Formula	Symmetry	Case	Theory	Result
Ca3SnF2	Cmcm, orthorhombic	pressure: 1 GPa	DFT-PBEsol	onset of strong absorption (10 per μm) 1.400 eV; reflectance at 589 nm 42.88 %; refractive index at 589 nm 2.718; extinction coefficient at 589 nm 2.282; refractive index at 193 nm 0.831; extinction coefficient at 193 nm 1.302
Ag4SiGeS6	P1, triclinic	uniaxial strain ε = -1% along [100]	MACE-MPA-0 (machine-learned potential)	volume 22.3 Å³/atom